Ga3 Hf5 [P6₃/mcm, no. 193]
functional: DFT (PBE)
calculated band gap: 0.00 eV

Fe3 Re2 Si1 [P6₃/mmc, no. 194]
functional: DFT (r2SCAN)
maximum magnetic moment on an individual atom: 2.45 μ_B
μ_0M_s: 0.00 T
abs((N_↑ − N_↓)/(N_↑ + N_↓)) at EF: 0.0 %
energy gain of the FM state over the most stable alternative spin configuration: -9 meV per magnetic atom

Cl6 Pd1 Tl2 [Fm3̄m, no. 225]
functional: DFT (PBE)
magnetic moment per atom: 0.00 Bohr magnetons per atom

Lu1 Rh5 Zn4 [Cmmm, no. 65]
functional: DFT (r2SCAN)
atomic volume: 14.3 A^3/atom